Simulation summary

freestanding HfO₂ membrane with (101) faces and 6 cation layers, derived from the tetragonal P42/nmc polymorph, orientation referred to a 3.6 Å × 3.6 Å × 5.2 Å cell, uncovered faces, each 45 Å² cell containing 2 Lu in place of central-layer Hf plus 1 O vacancy; r²SCAN+rVV10 (remark: not checked against measurements; includes the doped film's leaving its phase); solution energy (taking up bixbyite Lu2O3 and giving off monoclinic HfO2): -0.426 eV per Lu; absolute difference in vacuum-level step between the doped and undoped films: 0.23 eV